orthorhombic Bi4Pt2RbCs3 (Amm2, #38); vdW-DF-C09; average electron effective mass 0.24 mₑ
hexagonal Al3MnZr3Si2 (P-62m, #189), (10-10) face, 22.7 Å thick film; r2SCAN+rVV10; surface formation energy 1.89 J/m^2
monoclinic Zn2CaCs2Se4 (C2/m, #12); HSE06; bulk elastic modulus 26 GPa
monoclinic InTlSe (C2/m, #12), (100) face, 5.4 Å thick film; PET-OMat-S (machine-learned potential); surface formation energy 0.11 J/m^2
rhombohedral CsO3Br (R3m, #160), Se(Br), on 1 of 9 sublattice sites; TM; total spin magnetic moment of the cell 1 Bohr magnetons; maximum site-projected spin moment 0.188 Bohr magnetons
Pt7Cu (Fm-3m), Ag substituting for Cu, 1 in 4; LDA; electronic density of states near the Fermi level (within about 0.4 eV) 1.143 states/eV per atom
trigonal Al3Ni2Pt (P-3m1, #164), (10-10) face, 7.2 Å thick film; TM (remark: doubtful: it includes the strain energy of another functional's geometry); surface formation energy 2.17 J/m^2
monoclinic Al3Ga3Sb2PAs3 (Cm, #8), (010) face, 6.1 Å thick film; HSE06; electron affinity χ 4.68 eV
tetragonal ZnAgAuPt (P4mm, #99); optB88-vdW; electronic density of states near the Fermi level (within about 0.2 eV) 0.261 states/eV per atom; average Fermi velocity 10.37 10⁵ m/s
tetragonal GaNi4Pt4 (I4/mmm, #139); PET-OMat-S (machine-learned potential) (remark: without LO-TO splitting); highest phonon wavenumber at q = 0 (without LO–TO splitting) 239 cm⁻¹
tetragonal La2MgGe2 (P4/mbm, #127), La(i)^0, 30-atom host supercell; rev-vdW-DF2; electronic density of states near the Fermi level (within about 0.4 eV) 0.473 states/eV per atom
Sc2IrPd3Si4 (P-4m2), neutral Si-on-Pd antisite (5-fold site), 40-atom cell; HSE06; electronic density of states near the Fermi level (within about 0.4 eV) 0.300 states/eV per atom
cubic monocalcium silicate perovskite, Co(Ca), 25% Co doping; r2SCAN+rVV10 (remark: doubtful: the cell's symmetry or starting geometry may have kept it from a lower structure); maximum site-projected spin moment 2.741 Bohr magnetons
monoclinic InSbTe3 (P2/m, #10); PET-MAD-S 1.6 (machine-learned potential) (remark: doubtful: it includes the strain energy of another functional's geometry); mixing energy relative to In2Te3 and Sb2Te3 in the R-3m structure -6.015 meV per atom
tetragonal Ni3Ge (I4/mmm, #139), (100) face, 5.4 Å thick film; PBEsol; electronic density of states near the Fermi level (within about 0.2 eV) 1.194 states/eV per atom
trigonal Ta2ZrSiC4 (P3m1, #156), (11-20) face, 6.7 Å thick film; PBEsol; E_vac − E_VBM 3.92 eV